| crystal | space group | method | result |
|---|---|---|---|
| orthorhombic F4 Rb1 Sb1 | Ama2, #40 | HSE06 | calculated bandgap 5.85 eV |
| triclinic Cu1 Ge3 P5 Zn1 | P1, #1 | r2SCAN+rVV10 | net magnetic moment μ 0.00 μB/atom |